compound  symmetry  case  theory  result
(1 0 0) ordered Hg0.2Zn0.8S0.6Se0.4 surface  Imm2  3.9 Å film  GGA-PBEsol  IP 5.69 eV
intermetallic LaY2Ni4Zn2  C2/m  Sc_{Y} defect, 1 in 8  GGA-PBEsol  substitutional energy 0.03 eV